DFT results

The N_O–Sr_Hf complex in monoclinic HfO2 (charge +2, at a 3-fold site of O, C1 symmetry) was studied in PBEsol at r2SCAN's lattice, where its length of the shortest N–O bond at the defect center in a supercell of 96 lattice sites with single-k-point sampling equals 1.334 angstrom.